Simulation summary

Task: estimate the rev-vdW-DF2 result for Ru₂Ni₂CuAl₅ (P2/m) (-2.4% uniaxial strain along [001]).
Answer: near-Fermi-level density of states (DOS, window half-width ≈ 0.2 eV) 0.363 states/eV per atom

Q: What does DFT-LDA give for Sn₄Ge₇Si (P3m1) (-0.8% biaxial strain in the (0001) plane)?
A: The near-Fermi-level density of states (DOS, window half-width ≈ 0.4 eV) is 0.149 states/eV per atom and the average in-plane stress (σ_xx + σ_yy)/2 (tensile > 0) is -1.119 GPa.

Q: What does SevenNet-l3i5 (machine-learned potential) give for Zn₂HfSnO₆ (R3)?
A: The bulk modulus K is 163 GPa.

Q: What does DFT (PBE) give for VNbO₄ (Cmmm) (+1% biaxial strain in the (001) plane)?
A: The V/N is 11.3 Å3/atom.